DFT results

Task: estimate the DFT-r2SCAN result for hexagonal Au5Sr in P6/mmm, #191.
Answer: reflectance (450 nm) 49 %, reflectance (550 nm) 62 %, reflectance (633 nm) 62 % and reflectance (650 nm) 61 %

Q: What does DFT-r2SCAN give for cubic InNi4Pt in F-43m, #216?
A: The reflectance (450 nm) is 57 %, the reflectance (550 nm) is 63 %, the reflectance (633 nm) is 64 % and the reflectance (650 nm) is 64 %.

Q: What does DFT-r2SCAN give for orthorhombic Ge2PdRh3 in Pmc2_1, #26?
A: The reflectance (450 nm) is 50 %, the reflectance (550 nm) is 54 %, the reflectance (633 nm) is 57 % and the reflectance (650 nm) is 57 %.

Q: What does DFT-r2SCAN give for monoclinic CSc3Se2 in C2/m, #12?
A: The reflectance (450 nm) is 34 %, the reflectance (550 nm) is 35 %, the reflectance (633 nm) is 27 % and the reflectance (650 nm) is 26 %.